DFT results

## silicon and tin co-doped tetragonal-phase ZrO₂ (P42/nmc), at 3.12% and 3.12% of cation sites, respectively, relaxed lattice parameters and positions (zero stress), one Zr₃₀SiSnO₆₄ SQS, no configurational averaging
r2SCAN+rVV10 results
density: 6.045 g/cm³
effective polar phonon frequency: 218 cm-1